Simulation summary

With r²SCAN, we obtain for Ba2MgZn4Ga3 (space group P-4m2) a number of electrons in occupied 4p states per Ga atom of 3.3 and a Ga 4p-band center vs. E_F (occupied states) of -1.96 eV.
Calculations on C7H13IO5 (space group C2) with r2SCAN+rVV10 yield a number of electrons in occupied 5p states per I atom of 5.0 and a normalized first moment of the occupied I 5p projected density of states about the VBM of -1.29 eV.
With r2SCAN+U, we obtain for Mn3Cr2Nb(PO4)6 (space group P1) a number of electrons in occupied 3p states per P atom of 1.1, a normalized first moment of the occupied P 3p projected density of states about the VBM of -6.62 eV, a number of electrons in occupied 2p states per O atom of 5.0 and a normalized first moment of the occupied O 2p projected density of states about the VBM of -4.52 eV.
With r2SCAN+rVV10, we obtain for RbRaVS4 (space group P21/m) a number of electrons in occupied 4p states per Rb atom of 6.0, a normalized first moment of the occupied Rb 4p projected density of states about the VBM of -9.88 eV, a number of electrons in occupied 3d states per V atom of 3.7, a normalized first moment of the occupied V 3d projected density of states about the VBM of -2.24 eV, a number of electrons in occupied 3p states per S atom of 4.8 and a normalized first moment of the occupied S 3p projected density of states about the VBM of -1.71 eV.
With r2SCAN+rVV10, we obtain for KAg3Cl4 (space group I-42m) a number of electrons in occupied 3p states per K atom of 6.0, a normalized first moment of the occupied K 3p projected density of states about the VBM of -12.92 eV, a number of electrons in occupied 4d states per Ag atom of 9.9, a normalized first moment of the occupied Ag 4d projected density of states about the VBM of -2.60 eV, a number of electrons in occupied 3p states per Cl atom of 5.6 and a normalized first moment of the occupied Cl 3p projected density of states about the VBM of -3.32 eV.
With r²SCAN, we obtain for V2Pd8Si (space group Immm) a number of electrons in occupied 3d states per V atom of 3.7, a V 3d-band center vs. E_F (occupied states) of -2.01 eV, a number of electrons in occupied 4d states per Pd atom of 9.3, a Pd 4d-band center vs. E_F (occupied states) of -3.37 eV, a number of electrons in occupied 3p states per Si atom of 2.7 and a Si 3p-band center vs. E_F (occupied states) of -4.51 eV.
With r²SCAN, we obtain for Pd5SnP (space group P4/mmm) a number of electrons in occupied 3p states per P atom of 3.5 and a P 3p-band center vs. E_F (occupied states) of -5.56 eV.
Calculations on HfNbGe2Sb2 (space group P4mm) with r²SCAN yield a number of electrons in occupied 4p states per Ge atom of 2.7, a Ge 4p-band center vs. E_F (occupied states) of -3.68 eV, a number of electrons in occupied 5s states per Sb atom of 1.5, a Sb 5s-band center vs. E_F (occupied states) of -9.63 eV, a number of electrons in occupied 5p states per Sb atom of 3.3 and a Sb 5p-band center vs. E_F (occupied states) of -3.25 eV.
With r²SCAN, we obtain for Ca2Ag3Zn4 (space group Fmmm) a number of electrons in occupied 4d states per Ag atom of 9.9, an Ag 4d-band center vs. E_F (occupied states) of -5.25 eV, a number of electrons in occupied 3d states per Zn atom of 10 and a Zn 3d-band center vs. E_F (occupied states) of -7.49 eV.
Calculations on KSnAs (space group P63mc) with r2SCAN+rVV10 yield a number of electrons in occupied 3p states per K atom of 6.0, a normalized first moment of the occupied K 3p projected density of states about the VBM of -14.88 eV, a number of electrons in occupied 5s states per Sn atom of 1.6, a normalized first moment of the occupied Sn 5s projected density of states about the VBM of -6.68 eV, a number of electrons in occupied 5p states per Sn atom of 2.5 and a normalized first moment of the occupied Sn 5p projected density of states about the VBM of -2.76 eV.
Calculations on Th2ScAl3 (space group P63/mmc) with r²SCAN yield a number of electrons in occupied 3p states per Al atom of 2.1 and an Al 3p-band center vs. E_F (occupied states) of -2.44 eV.
Calculations on C2H6O2N4 (space group P21/c) with r2SCAN+rVV10 yield a number of electrons in occupied 2p states per N atom of 3.7 and a normalized first moment of the occupied N 2p projected density of states about the VBM of -5.44 eV.
Calculations on C16H24Cl2N2O4 (space group P-1) with r2SCAN+rVV10 yield a number of electrons in occupied 2p states per C atom of 2.7, a normalized first moment of the occupied C 2p projected density of states about the VBM of -5.60 eV, a number of electrons in occupied 1s states per H atom of 0.6, a normalized first moment of the occupied H 1s projected density of states about the VBM of -5.91 eV, a number of electrons in occupied 2p states per O atom of 4.6 and a normalized first moment of the occupied O 2p projected density of states about the VBM of -3.69 eV.
Calculations on BaSn2Bi (space group Cmcm) with r2SCAN+rVV10 yield a number of electrons in occupied 6s states per Bi atom of 1.8, a Bi 6s-band center vs. E_F (occupied states) of -10.60 eV, a number of electrons in occupied 6p states per Bi atom of 3.6 and a Bi 6p-band center vs. E_F (occupied states) of -2.19 eV.
With r²SCAN, we obtain for Sr2Au (space group Pnnm) a number of electrons in occupied 5d states per Au atom of 9.9 and an Au 5d-band center vs. E_F (occupied states) of -4.93 eV.
Calculations on MgNbOsGa (space group F-43m) with r²SCAN yield a number of electrons in occupied 4d states per Nb atom of 4.5, a normalized first moment of the occupied Nb 4d projected density of states about the VBM of -2.43 eV, a number of electrons in occupied 5d states per Os atom of 7.1, a normalized first moment of the occupied Os 5d projected density of states about the VBM of -2.54 eV, a number of electrons in occupied 4s states per Ga atom of 1.2 and a normalized first moment of the occupied Ga 4s projected density of states about the VBM of -7.59 eV.
Calculations on Cs2PO3F (space group Pnma) with r²SCAN yield a number of electrons in occupied 5p states per Cs atom of 5.9, a normalized first moment of the occupied Cs 5p projected density of states about the VBM of -6.44 eV, a number of electrons in occupied 3p states per P atom of 1.1, a normalized first moment of the occupied P 3p projected density of states about the VBM of -4.40 eV, a number of electrons in occupied 2p states per O atom of 5.1 and a normalized first moment of the occupied O 2p projected density of states about the VBM of -2.00 eV.
Calculations on Ti6Mo5Ni (space group Cmmm) with r²SCAN yield a number of electrons in occupied 3d states per Ti atom of 2.9, a Ti 3d-band center vs. E_F (occupied states) of -1.53 eV, a number of electrons in occupied 4d states per Mo atom of 5.5, a Mo 4d-band center vs. E_F (occupied states) of -1.74 eV, a number of electrons in occupied 3d states per Ni atom of 8.8 and a Ni 3d-band center vs. E_F (occupied states) of -2.17 eV.
With r2SCAN+U, we obtain for NaUI4Br2 (space group C2) a number of electrons in occupied 6d states per U atom of 2.6, a number of electrons in occupied 5f states per U atom of 2.8, a normalized first moment of the occupied U 5f projected density of states about the VBM of -1.01 eV, a number of electrons in occupied 5p states per I atom of 5.2, a normalized first moment of the occupied I 5p projected density of states about the VBM of -1.11 eV and a number of electrons in occupied 4p states per Br atom of 5.3.
Calculations on Rb2CeAc2O6 (space group C2/m) with r²SCAN yield a number of electrons in occupied 6d states per Ac atom of 1.1, a normalized first moment of the occupied Ac 6d projected density of states about the VBM of -1.50 eV, a number of electrons in occupied 5f states per Ac atom of 0.5, a normalized first moment of the occupied Ac 5f projected density of states about the VBM of -0.95 eV, a number of electrons in occupied 2p states per O atom of 4.8 and a normalized first moment of the occupied O 2p projected density of states about the VBM of -1.04 eV.
Calculations on BaN2 (space group I4/mmm) with r²SCAN yield a number of electrons in occupied 5p states per Ba atom of 5.9, a Ba 5p-band center vs. E_F (occupied states) of -13.75 eV, a number of electrons in occupied 2p states per N atom of 3.6 and a N 2p-band center vs. E_F (occupied states) of -5.48 eV.
Calculations on Mn2Pd3Sb (space group P-3m1) with r²SCAN yield a number of electrons in occupied 3d states per Mn atom of 5.4, a Mn 3d-band center vs. E_F (occupied states) of -3.48 eV, a number of electrons in occupied 4d states per Pd atom of 9.4, a Pd 4d-band center vs. E_F (occupied states) of -3.43 eV, a number of electrons in occupied 5s states per Sb atom of 1.6 and a Sb 5s-band center vs. E_F (occupied states) of -10.34 eV.
With r²SCAN, we obtain for TiRuGa (space group I4mm) a number of electrons in occupied 3d states per Ti atom of 2.8, a Ti 3d-band center vs. E_F (occupied states) of -2.31 eV, a number of electrons in occupied 4d states per Ru atom of 7.4, a Ru 4d-band center vs. E_F (occupied states) of -2.89 eV, a number of electrons in occupied 4s states per Ga atom of 1.1 and a Ga 4s-band center vs. E_F (occupied states) of -7.55 eV.
With r2SCAN+rVV10, we obtain for CeAgH2Br8 (space group P-1) a number of electrons in occupied 4d states per Ag atom of 9.6, a normalized first moment of the occupied Ag 4d projected density of states about the VBM of -3.32 eV, a number of electrons in occupied 5d states per Ce atom of 2.0, a number of electrons in occupied 4f states per Ce atom of 1.0, a normalized first moment of the occupied Ce 4f projected density of states about the VBM of -0.96 eV and a number of electrons in occupied 1s states per H atom of 0.5.
With r²SCAN, we obtain for La12Ni6Sb (space group Im-3) a number of electrons in occupied 5s states per Sb atom of 1.6, a Sb 5s-band center vs. E_F (occupied states) of -9.41 eV, a number of electrons in occupied 5p states per Sb atom of 3.8 and a Sb 5p-band center vs. E_F (occupied states) of -2.69 eV.
With r²SCAN, we obtain for CsZn2In2F7 (space group R32) a number of electrons in occupied 5p states per Cs atom of 6.0, a normalized first moment of the occupied Cs 5p projected density of states about the VBM of -8.24 eV, a number of electrons in occupied 3d states per Zn atom of 9.9, a normalized first moment of the occupied Zn 3d projected density of states about the VBM of -6.09 eV, a number of electrons in occupied 5s states per In atom of 1.6 and a normalized first moment of the occupied In 5s projected density of states about the VBM of -2.51 eV.
With r²SCAN, we obtain for Nb2RuZn3 (space group P63/mmc) a number of electrons in occupied 4d states per Nb atom of 4.5, a Nb 4d-band center vs. E_F (occupied states) of -1.87 eV, a number of electrons in occupied 4d states per Ru atom of 7.6, a Ru 4d-band center vs. E_F (occupied states) of -2.38 eV, a number of electrons in occupied 3d states per Zn atom of 9.9 and a Zn 3d-band center vs. E_F (occupied states) of -7.32 eV.
Calculations on V11FeB8 (space group P2/m) with r²SCAN yield a number of electrons in occupied 3d states per V atom of 3.9, a V 3d-band center vs. E_F (occupied states) of -2.15 eV, a number of electrons in occupied 3d states per Fe atom of 6.7, a Fe 3d-band center vs. E_F (occupied states) of -2.62 eV, a number of electrons in occupied 2p states per B atom of 2.7 and a B 2p-band center vs. E_F (occupied states) of -3.78 eV.
Calculations on Rb2Pb2Te2S (space group C2/m) with r2SCAN+rVV10 yield a number of electrons in occupied 4p states per Rb atom of 6.0, a normalized first moment of the occupied Rb 4p projected density of states about the VBM of -11.57 eV, a number of electrons in occupied 6s states per Pb atom of 1.9, a normalized first moment of the occupied Pb 6s projected density of states about the VBM of -7.74 eV, a number of electrons in occupied 6p states per Pb atom of 1.8 and a number of electrons in occupied 5s states per Te atom of 1.8.
With r2SCAN+U, we obtain for TiTa2O6 (space group C2/m) a number of electrons in occupied 3d states per Ti atom of 2.1, a normalized first moment of the occupied Ti 3d projected density of states about the VBM of -4.10 eV, a number of electrons in occupied 5d states per Ta atom of 2.5, a normalized first moment of the occupied Ta 5d projected density of states about the VBM of -6.48 eV, a number of electrons in occupied 2p states per O atom of 4.9 and a normalized first moment of the occupied O 2p projected density of states about the VBM of -6.04 eV.
Calculations on Ba2Ag4Zn3Al (space group P-4m2) with r²SCAN yield a number of electrons in occupied 5p states per Ba atom of 6.0, a Ba 5p-band center vs. E_F (occupied states) of -13.79 eV, a number of electrons in occupied 4d states per Ag atom of 9.9, an Ag 4d-band center vs. E_F (occupied states) of -5.13 eV, a number of electrons in occupied 3d states per Zn atom of 10 and a Zn 3d-band center vs. E_F (occupied states) of -7.48 eV.
With r²SCAN, we obtain for Cr3NbS8 (space group R-3m) a number of electrons in occupied 3d states per Cr atom of 4.7, a Cr 3d-band center vs. E_F (occupied states) of -2.23 eV, a number of electrons in occupied 4d states per Nb atom of 3.8, a number of electrons in occupied 3p states per S atom of 4.5 and a S 3p-band center vs. E_F (occupied states) of -2.79 eV.